{"formula": "NaYRuH6", "sg": "F-43m", "case": "(111) plane strained biaxially by -2.4%", "xc": "DFT (r2SCAN)", "lattice constant a [Å]": 6.918, "density [g/cm³]": 4.399, "mean distance to the nearest neighbour [Å]": 1.853, "shortest distance from Na to its first shell of neighbours [Å]": 2.414, "longest distance from Na to its first shell of neighbours [Å]": 2.482, "strain normal to the (111) plane [%]": 1.474}
{"formula": "PtIr2", "sg": "P-3m1", "xc": "hybrid DFT (HSE06)", "remark": "doubtful: it includes the strain energy of another functional's geometry", "formation energy [eV/atom]": 0.0}
{"formula": "Sr2CuO3", "sg": "Immm", "case": "-1% biaxial strain in the (010) plane", "xc": "hybrid DFT (HSE06)", "lowest optical phonon at the zone centre (negative if imaginary) [cm⁻¹]": 119.5}
{"formula": "CsNa2LaCl6", "sg": "R3", "xc": "r2SCAN+D3(BJ)-ATM", "static dielectric constant": 6}
{"formula": "MgIn2", "sg": "R32", "xc": "DFT (r2SCAN)", "Drude plasma energy (mean over directions) [eV]": 8.927, "Drude plasma energy (in the basal plane) [eV]": 8.858, "Drude plasma energy (along c) [eV]": 9.063, "resistivity times mean free path, ρλ (mean over directions) [10⁻¹⁶ Ω m²]": 8.330, "resistivity times mean free path, ρλ (in the basal plane) [10⁻¹⁶ Ω m²]": 8.515, "resistivity times mean free path, ρλ (along c) [10⁻¹⁶ Ω m²]": 7.983}
{"formula": "Cu3VSe3Te", "sg": "R3m", "xc": "PET-OMAD-S+D3(BJ) (machine-learned potential)", "bulk modulus [GPa]": 45}
{"formula": "Cs2TlVSe4", "sg": "I-42m", "xc": "hybrid DFT (HSE06)", "volume [Å³/atom]": 37}
{"formula": "BaPd2P4", "sg": "I4/mmm", "case": "on the lattice of BaNi2P4", "xc": "DFT (r2SCAN)", "phonon-limited resistivity at 300 K [μΩ cm]": 33}
{"formula": "Ga2SeTe2", "sg": "Imm2", "case": "at 4 GPa", "xc": "DFT (r2SCAN)", "volume [Å³/atom]": 27}
{"formula": "Ge5C", "sg": "Imm2", "xc": "revTPSS", "remark": "doubtful: it includes the strain energy of another functional's geometry", "formation energy [eV/atom]": 0.3}
{"formula": "MgZn5Te6", "sg": "P3m1", "xc": "DFT (r2SCAN)", "mean electron effective mass [m_e]": 0.13}
{"formula": "ordered Al0.5In1.5S3", "sg": "Cm", "xc": "hybrid DFT (HSE06)", "calculated band gap [eV]": 2.9}
{"formula": "Pt4GaGe", "sg": "P4/mmm", "xc": "DFT (PBEsol)", "resistivity times mean free path, ρλ (in the basal plane) [10⁻¹⁶ Ω m²]": 17.79, "resistivity times mean free path, ρλ (along c) [10⁻¹⁶ Ω m²]": 17.75, "Poisson's ratio (Hill average)": 0.349, "longitudinal speed of sound in a polycrystal [km/s]": 4.331, "transverse speed of sound in a polycrystal [km/s]": 2.085, "elastic Debye temperature [K]": 275.8}
{"formula": "V4ZnC2S", "sg": "P-6m2", "xc": "r2SCAN+SOC", "calculated band gap [eV]": 0.0}
{"formula": "CsRbCaCl4", "sg": "I4mm", "xc": "DFT-LDA", "volume [Å³/atom]": 31}
{"formula": "Al2B5N6P", "sg": "R3m", "case": "-1.5% biaxial strain in the (0001) plane", "xc": "DFT (r2SCAN)", "lattice constant a [Å]": 2.783, "lattice constant c [Å]": 48.87, "density [g/cm³]": 3.389, "mean distance to the nearest neighbour [Å]": 1.621, "shortest distance from P to its first shell of neighbours [Å]": 1.816, "longest distance from P to its first shell of neighbours [Å]": 1.971}
{"formula": "ScHfRuNi", "sg": "F-43m", "xc": "hybrid DFT (HSE06)", "formation energy [eV/atom]": -0.7}
{"formula": "HfTi2O6", "sg": "Cm", "xc": "DFT (r2SCAN)", "lowest optical phonon at the zone centre (negative if imaginary) [cm⁻¹]": -104.5, "mean electronic relative permittivity": 5.495, "long-wavelength refractive index (mean over directions)": 2.344}
{"formula": "CuAl2-type CuIn2", "xc": "hybrid DFT (HSE06)", "volume [Å³/atom]": 20}
{"formula": "Ag2CdGeTe4", "sg": "I-42m", "xc": "DFT (PBEsol)", "volume [Å³/atom]": 31}
{"formula": "Nb6Mn4AgPd", "sg": "I4/mmm", "xc": "HISS", "density of states within about 0.4 eV of the Fermi level [states/eV per atom]": 0.502, "highest zone-centre vibration of the computed cell [cm⁻¹]": 311.6, "energy of mixing from Nb3Mn2Pd and Nb3Mn2Ag in the P4/mmm structure [meV/atom]": 8.490}
{"formula": "Mg2TaN3", "sg": "C2/c", "xc": "DFT (r2SCAN)", "formation energy [eV/atom]": -1.3}
{"formula": "V4Ta", "sg": "R-3m", "xc": "hybrid DFT (HSE06)", "remark": "doubtful: it includes the strain energy of another functional's geometry", "formation energy [eV/atom]": 0.0}
{"formula": "Sc4PdAg", "sg": "Cmmm", "xc": "DFT (PBEsol)", "remark": "without LO-TO splitting", "highest zone-center phonon frequency [cm-1]": 219}